At the TASK on r²SCAN geometries level, the P-4m2 phase of InAlP2 with germanium substituted for 3.12% of its aluminum atoms (3.4×10²⁰ dopants per cm³) (ordered-alloy model without spin-orbit coupling, periodic arrangement of neutral dopant atoms, undoped bulk r2SCAN cell dimensions) (remark: not checked against measurements) shows an atom-projected weight of Ge at the conduction band edge EC of 1.6 % and a minority-minus-majority spin splitting of the conduction band minimum (CBM) of 0.015 eV.